[r2SCAN on HSE06 geometries] diamond cubic Si (Fd-3m), B on Si's site next to S on Si's site, charge 0, spin 1/2, about C3v symmetry, nucleus: Si with 1 B at 2.02 Å and 3 Si at 2.36 to 2.38 Å, 2.02 Å from the atom with the most spin, mean of 3 alike (remark: probably depends on the cell's size): N↑ − N↓ in the atom's Voronoi cell = 0.008 electrons
[DD-PBE0 on HSE06 geometries] zircon-type HfSiO4, vacancy on the oxygen sublattice, charge +1, spin 1/2, about Cs symmetry, nucleus: Hf with 7 O at 2.02 to 2.26 Å, 3.74 Å from the atom with the most spin (remark: this charge is never the stable one): N↑ − N↓ in the atom's Voronoi cell = 0.069 electrons
[PBEsol on HSE06 geometries] beta-Si3N4 (P63/m, no. 176), carbon substituting for silicon, charge +1, spin 1/2, about Cs symmetry, nucleus: Si with 4 N at 1.73 Å, 1.73 Å from the atom with the most spin: N↑ − N↓ in the atom's Voronoi cell = 0.008 electrons
[PBEsol on HSE06 geometries] 4H-SiC (P63mc), F on C's site next to P on Si's site, 4H polytype, charge +1, spin 1/2, on the hexagonal site of Si and the quasi-cubic site of C, about C1 symmetry, nucleus: Si with 3 C at 1.86 to 1.88 Å, with the most spin: N↑ − N↓ in the atom's Voronoi cell = 0.338 electrons
[r2SCAN on HSE06 geometries] baddeleyite-type HfO2, carbon–silicon complex (C_O–Si_Hf), charge +3, spin 1/2, on the O site with 3 Hf at a mean 2.08 Å, about C1 symmetry, nucleus: Hf with 6 O at 2.02 to 2.23 Å and 1 C at 2.71 Å, 2.71 Å from the atom with the most spin: N↑ − N↓ in the atom's Voronoi cell = 0.065 electrons
[PBEsol on HSE06 geometries] monoclinic ZrO2 (P21/c, no. 14), titanium substituting for zirconium, charge +1, spin 1/2, about C1 symmetry, nucleus: Zr with 7 O at 2.04 to 2.26 Å, 2.26 Å from the atom with the most spin (remark: a lower, rearranged state exists): N↑ − N↓ in the atom's Voronoi cell = -0.010 electrons
[DD-PBE0 on HSE06 geometries] α-quartz SiO2, boron substituting for silicon, charge +1, spin 1, about C2 symmetry, nucleus: Si with 4 O at 1.60 to 1.66 Å, 3.55 Å from the atom with the most spin, mean of 2 alike (remark: a lower, rearranged state exists; HSE06, which gave the structure, may spread the hole too far): N↑ − N↓ in the atom's Voronoi cell = 0.001 electrons
[PBEsol on HSE06 geometries] HfZrO4 (Pc), vacancy of Hf next to a vacancy of O, polar orthorhombic phase, Hf and Zr in alternate (001) planes, charge -3, spin 1/2, on the O site with 2 Hf and 1 Zr at a mean 2.11 Å, about C1 symmetry, nucleus: Zr with 7 O at 2.04 to 2.28 Å, 3.55 Å from the atom with the most spin: N↑ − N↓ in the atom's Voronoi cell = 0.018 electrons